Calculated properties

tetragonal Ba2MgPd4Ge3 (space group P-4m2, #115) / DFT (r2SCAN) / wavelength (dip in reflectance): 440 nm / reflectance (dip in reflectance): 33 %
Sc3RuAl3Ge2 (space group P-62m) / DFT (r2SCAN) / wavelength (dip in reflectance): 550 nm / reflectance (dip in reflectance): 44 %
hexagonal Ti3Au2In3 (space group P-62m, #189) / DFT (r2SCAN) / wavelength (dip in reflectance): 400 nm / reflectance (dip in reflectance): 43 %
orthorhombic RuAuAl2 (space group Cmmm, #65) / DFT (r2SCAN) / wavelength (dip in reflectance): 480 nm / reflectance (dip in reflectance): 34 %